Simulation summary

At the r2SCAN level, two-layer pseudowollastonite (calcium metasilicate) shows a D_calc of 2.93 g cm⁻³, an energy above the lowest-energy combination of other phases of 17 meV atom⁻¹ and an E_coh per atom of 6.30 eV/atom. As measured, CaSiO3 (C2/c) has a density of 2.898 g/cm³ (pseudowollastonite, 298 K).
At the r²SCAN+U level, CaV13O18 in P1, No. 1 shows a D_calc of 4.80 g cm⁻³ and an energy above the lowest-energy combination of other phases of 27 meV atom⁻¹.
At the r²SCAN+rVV10 level, Y3InTe2 in C2/m, No. 12 shows a D_calc of 5.98 g cm⁻³, an energy above the lowest-energy combination of other phases of 37 meV atom⁻¹, an E_coh per atom of 4.70 eV/atom and a N(EF) of 0.28 per eV per atom.
According to r2SCAN, Ag2ZnSiTe4 in I-4, No. 82 has a D_calc of 5.70 g cm⁻³, an energy above the lowest-energy combination of other phases of -7 meV atom⁻¹ and an E_coh per atom of 2.85 eV/atom.
At the r²SCAN+rVV10 level, ZnGaSnSb3 in I-42d shows a D_calc of 5.68 g cm⁻³, an energy above the lowest-energy combination of other phases of 3 meV atom⁻¹ and an E_coh per atom of 2.88 eV/atom.
At the r2SCAN level, RbAgO2 in Cmcm, No. 63 shows a D_calc of 4.41 g cm⁻³, an energy above the lowest-energy combination of other phases of -41 meV atom⁻¹ and an E_coh per atom of 3.07 eV/atom.
According to r²SCAN+rVV10, BaHgO2 in R-3m, No. 166 has a D_calc of 6.56 g cm⁻³, an energy above the lowest-energy combination of other phases of -130 meV atom⁻¹ and an E_coh per atom of 3.94 eV/atom.
According to r2SCAN, CaY2O4 in Fd-3m has a D_calc of 4.23 g cm⁻³, an energy above the lowest-energy combination of other phases of 56 meV atom⁻¹ and an E_coh per atom of 6.72 eV/atom.
At the r²SCAN+U level, RaMn2O(AsO4)2 in C2 shows a D_calc of 4.99 g cm⁻³ and an energy above the lowest-energy combination of other phases of 23 meV atom⁻¹.
According to r2SCAN, Ga3S4 in Fd-3m, No. 227 has a D_calc of 4.19 g cm⁻³, an energy above the lowest-energy combination of other phases of 189 meV atom⁻¹, an E_coh per atom of 3.52 eV/atom and a N(EF) of 0.24 per eV per atom.
At the r²SCAN+rVV10 level, In4SbTe3 in I4/mmm, No. 139 shows a D_calc of 6.89 g cm⁻³, an energy above the lowest-energy combination of other phases of 42 meV atom⁻¹, an E_coh per atom of 2.95 eV/atom and a N(EF) of 0.33 per eV per atom.
At the r2SCAN level, OsGa in Pm-3m, No. 221 shows a D_calc of 15.70 g cm⁻³, an energy above the lowest-energy combination of other phases of 273 meV atom⁻¹, an E_coh per atom of 5.40 eV/atom and a N(EF) of 0.70 per eV per atom.
According to r²SCAN+rVV10, Pd7InGa2 in I4/mmm, No. 139 has a D_calc of 10.40 g cm⁻³, an energy above the lowest-energy combination of other phases of 74 meV atom⁻¹, an E_coh per atom of 4.51 eV/atom and a N(EF) of 0.22 per eV per atom.
According to r2SCAN, ScBC in Cmcm, No. 63 has a D_calc of 3.48 g cm⁻³, an energy above the lowest-energy combination of other phases of 80 meV atom⁻¹, an E_coh per atom of 6.57 eV/atom and a N(EF) of 0.17 per eV per atom.
At the r2SCAN level, Ti4Pd15Au in P4/mmm, No. 123 shows a D_calc of 11.03 g cm⁻³, an energy above the lowest-energy combination of other phases of -4 meV atom⁻¹, an E_coh per atom of 4.75 eV/atom and a N(EF) of 0.28 per eV per atom.
At the r²SCAN+U level, Ag2ZnMnO4 in P2/m shows a D_calc of 6.90 g cm⁻³ and an energy above the lowest-energy combination of other phases of -20 meV atom⁻¹.